Simulation summary

Task: estimate the PBE0-D3(BJ) on r²SCAN+rVV10 geometries result for the reaction Si-Si + H2O → Si-OH + H-Si of one molecule with one Si-Si bond in silicon-rich hydrogenated amorphous silicon nitride (SiN:H) with 13% H (modelled as Si52N56H16) (at one 2.26 Å bond picked for a low transition state, with the attacked Si bonded to 3 N and 1 Si, and the leaving Si to 3 N and 1 Si at angles of 96°, 109° and 122° to the bond) (remark: the glass is a bond-switching model).
Answer: calculated Eg (Γ point, unreacted cell without the molecule) 3.99 eV, calculated reactant-state energy gap of the cell at the Gamma point (molecule alongside) 3.97 eV and calculated Γ-point band gap of the product supercell 3.98 eV

Task: estimate the r²SCAN+rVV10 result for the reaction Si-O + H2 → Si-H + H-O of one molecule with one Si-O bond in porous organosilica glass (SiCOH) with Me/Si = 2/3 (simulation cell: Si27C18O45H54) (at one 1.62 Å bond picked as typical, with the attacked Si bonded to 3 O and 1 C, and the leaving O to 2 Si at an angle of 139° to the bond) (remark: the glass is a bond-switching model).
Answer: calculated Eg (Γ point, unreacted cell without the molecule) 6.24 eV, calculated reactant-state energy gap of the cell at the Gamma point (molecule alongside) 6.27 eV, calculated supercell bandgap at the Γ point in the transition state 4.90 eV and calculated Γ-point band gap of the product supercell 6.13 eV

Q: What does PBE0-D3(BJ) on r²SCAN+rVV10 geometries give for the reaction Si-N + H2S → Si-SH + H-N of one molecule with one Si-N bond in Si3N4 (amorphous) (at one 1.65 Å bond picked as typical, with the attacked Si bonded to 4 N, and the leaving N to 2 Si at an angle of 129° to the bond) (remark: a learned potential made the glass; the highest of 2 saddles; the attacked bond doesn't fully break; the search may have missed a lower form)?
A: The calculated supercell bandgap at the Γ point in the transition state is 4.66 eV.

Q: What does PBE0-D3(BJ) on r²SCAN+rVV10 geometries give for the reaction Hf-O + H2O → Hf-OH + H-O of one molecule with one Hf-O bond in amorphous HfAl2O5 (at one 2.08 Å bond picked as typical, with the attacked Hf bonded to 7 O, and the leaving O to 1 Al and 3 Hf at angles of 100°, 100° and 115° to the bond) (remark: a learned potential made the glass; the molecule falls apart with no barrier; the attacked bond doesn't fully break)?
A: The calculated Γ-point band gap of the product supercell is 6.52 eV.

Q: What does r²SCAN+rVV10 give for the reaction Si-O + HCl → Si-Cl + H-O of one molecule with one Si-O bond in carbon-doped oxide (SiCOH) with one CH3 per Si (amorphous Si22C22O33H66 model) (at one 1.63 Å bond picked as typical, with the attacked Si bonded to 3 O and 1 C, and the leaving O to 2 Si at an angle of 145° to the bond) (remark: the glass is a bond-switching model)?
A: The calculated Eg (Γ point, unreacted cell without the molecule) is 5.89 eV, the calculated reactant-state energy gap of the cell at the Gamma point (molecule alongside) is 5.98 eV, the calculated supercell bandgap at the Γ point in the transition state is 5.65 eV and the calculated Γ-point band gap of the product supercell is 6.03 eV.

Q: What does PBE0-D3(BJ) on r²SCAN+rVV10 geometries give for the reaction Mg-O + H2O → Mg-OH + H-O of one molecule with one Mg-O bond in MgAl2O4 (amorphous) (at one 1.97 Å bond picked for a low transition state, with the attacked Mg bonded to 5 O, and the leaving O to 1 Al and 2 Mg at angles of 94° and 137° to the bond) (remark: a learned potential made the glass; the molecule falls apart with no barrier; the attacked bond doesn't fully break)?
A: The calculated Γ-point band gap of the product supercell is 5.85 eV.

Task: estimate the PBE0-D3(BJ) on r²SCAN+rVV10 geometries result for the reaction Sn-O + HF → Sn-F + H-O of one molecule with one Sn-O bond in SnO2 (amorphous) (at one 2.05 Å bond picked as typical, with the attacked Sn bonded to 6 O, and the leaving O to 3 Sn at angles of 102° and 130° to the bond) (remark: a learned potential made the glass).
Answer: calculated Eg (Γ point, unreacted cell without the molecule) 3.08 eV

Task: estimate the PBE0-D3(BJ) on r²SCAN+rVV10 geometries result for the reaction Si-O + HF → Si-F + H-O of one molecule with one Si-O bond in amorphous SiO2 of low density (at one 1.62 Å bond picked as typical, with the attacked Si bonded to 4 O, and the leaving O to 2 Si at an angle of 125° to the bond) (remark: the glass is a bond-switching model).
Answer: calculated Eg (Γ point, unreacted cell without the molecule) 8.24 eV and calculated reactant-state energy gap of the cell at the Gamma point (molecule alongside) 8.23 eV

Q: What does PBE0-D3(BJ) on r²SCAN+rVV10 geometries give for the reaction Si-N + HCl → Si-Cl + H-N of one molecule with one Si-N bond in H-containing amorphous SiOCN (11 at.% H, simulated as Si40O40N18C10H14) (at one 1.72 Å bond picked for a low transition state, with the attacked Si bonded to 1 O and 3 N, and the leaving N to 1 H and 2 Si at angles of 116° and 116° to the bond) (remark: the glass is a bond-switching model; the attacked bond doesn't fully break)?
A: The calculated Γ-point band gap of the product supercell is 6.09 eV.

Q: What does PBE0-D3(BJ) on r²SCAN+rVV10 geometries give for the reaction Si-O + HCl → Si-Cl + H-O of one molecule with one Si-O bond in Si2N2O (amorphous) (at one 1.6 Å bond picked as typical, with the attacked Si bonded to 3 O and 1 N, and the leaving O to 2 Si at an angle of 145° to the bond) (remark: a learned potential made the glass)?
A: The calculated Eg (Γ point, unreacted cell without the molecule) is 4.96 eV and the calculated reactant-state energy gap of the cell at the Gamma point (molecule alongside) is 4.96 eV.

Q: What does PBE0-D3(BJ) on r²SCAN+rVV10 geometries give for the reaction Si-OH + NH3 → Si-NH2 + H2O of one molecule with one Si-OH bond in amorphous SiO2 (OH/Si = 1/6, modeled as Si36O75H6) (at one 1.62 Å bond picked for a low product, with the attacked Si bonded to 4 O, and the leaving O to 1 H and 1 Si at an angle of 114° to the bond) (remark: the glass is a bond-switching model)?
A: The calculated Eg (Γ point, unreacted cell without the molecule) is 8.18 eV, the calculated reactant-state energy gap of the cell at the Gamma point (molecule alongside) is 7.65 eV and the calculated Γ-point band gap of the product supercell is 7.56 eV.

Task: estimate the PBE0-D3(BJ) on r²SCAN+rVV10 geometries result for the reaction Si-CH3 + H2S → Si-SH + CH4 of one molecule with one Si-CH3 bond in Si36N22C28H54 model of a-SiCN:H at 39 at% H (at one 1.87 Å bond picked for a low transition state, with the attacked Si bonded to 1 N and 3 C, and the leaving C to 3 H and 1 Si at angles of 111°, 111° and 112° to the bond) (remark: the glass is a bond-switching model; the highest of 2 saddles; a higher saddle may lie on the way).
Answer: calculated supercell bandgap at the Γ point in the transition state 5.08 eV

Task: estimate the PBE0-D3(BJ) on r²SCAN+rVV10 geometries result for the reaction Si-O + H2 → Si-H + H-O of one molecule with one Si-O bond in borophosphosilicate glass (BPSG) with 3 B and 2 P atoms per 14 Si atoms (Si28B6P4O75 cell) (at one 1.62 Å bond picked for a low product, with the attacked Si bonded to 4 O, and the leaving O to 1 B and 1 Si at an angle of 121° to the bond) (remark: the glass is a bond-switching model).
Answer: calculated Eg (Γ point, unreacted cell without the molecule) 7.81 eV, calculated reactant-state energy gap of the cell at the Gamma point (molecule alongside) 7.50 eV, calculated supercell bandgap at the Γ point in the transition state 7.56 eV and calculated Γ-point band gap of the product supercell 7.58 eV

Task: estimate the PBE0-D3(BJ) on r²SCAN+rVV10 geometries result for the reaction Al-N + H2O → Al-OH + H-N of one molecule with one Al-N bond in Al3O3N (amorphous) (at one 1.78 Å bond picked as typical, with the attacked Al bonded to 2 O and 2 N, and the leaving N to 4 Al at angles of 94°, 110° and 116° to the bond) (remark: a learned potential made the glass; the attacked bond doesn't fully break).
Answer: calculated Γ-point band gap of the product supercell 5.56 eV

Q: What does r²SCAN+rVV10 give for the reaction Si-O + H2O → Si-OH + H-O of one molecule with one Si-O bond in amorphous Si40O70 (SiOₓ, x = 1.75) (at one 1.63 Å bond picked as typical, with the attacked Si bonded to 4 O, and the leaving O to 2 Si at an angle of 139° to the bond) (remark: the glass is a bond-switching model)?
A: The calculated Eg (Γ point, unreacted cell without the molecule) is 4.66 eV, the calculated reactant-state energy gap of the cell at the Gamma point (molecule alongside) is 4.66 eV and the calculated Γ-point band gap of the product supercell is 4.79 eV.

Task: estimate the PBE0-D3(BJ) on r²SCAN+rVV10 geometries result for the reaction Si-O + HBr → Si-Br + H-O of one molecule with one Si-O bond in phosphosilicate glass (P/Si molar ratio 0.125, simulated as Si32P4O74) (at one 1.63 Å bond picked for a low product, with the attacked Si bonded to 4 O, and the leaving O to 2 Si at an angle of 137° to the bond) (remark: the glass is a bond-switching model).
Answer: calculated Eg (Γ point, unreacted cell without the molecule) 7.93 eV, calculated reactant-state energy gap of the cell at the Gamma point (molecule alongside) 7.38 eV, calculated supercell bandgap at the Γ point in the transition state 5.80 eV and calculated Γ-point band gap of the product supercell 7.42 eV